We ran r²SCAN+rVV10 shifted to the HSE06 gap on cubic Cs₂NaInI₆ (Fm-3m, no. 225) and found that its refractive index at long wavelengths is 2.00, its electronic permittivity is 3.99, its refractive index at 589 nm is 2.21, its onset of direct absorption at 1 per μm is 2.04 eV, its theoretical onset above band gap is 0.45 eV and its onset of direct absorption at 10 per μm is 4.79 eV.
When monoclinic RaCaCl₄ (P2/c, no. 13) is calculated with r²SCAN+rVV10 shifted to the HSE06 gap, the refractive index at long wavelengths is 1.69, the electronic permittivity is 2.84, the refractive index at 589 nm is 1.71, the birefringence at long wavelengths is 0.016, the birefringence at 589 nm is 0.018 and the Abbe number is 47.
When orthorhombic LaMg₂MnN₄ (Pmn2₁, no. 31) is calculated with r²SCAN shifted to the HSE06 gap, the refractive index at long wavelengths is 2.55, the electronic permittivity is 6.52, the refractive index at 589 nm is 2.94, the birefringence at long wavelengths is 0.060, the birefringence at 589 nm is 0.093 and the onset of direct absorption at 1 per μm is 2.14 eV.
When monoclinic Be₂ICl₃ (Cm, no. 8) is calculated with r²SCAN+rVV10 shifted to the HSE06 gap, the refractive index at long wavelengths is 1.74, the electronic permittivity is 3.02, the refractive index at 589 nm is 1.76, the birefringence at long wavelengths is 0.075, the birefringence at 589 nm is 0.081 and the Abbe number is 43.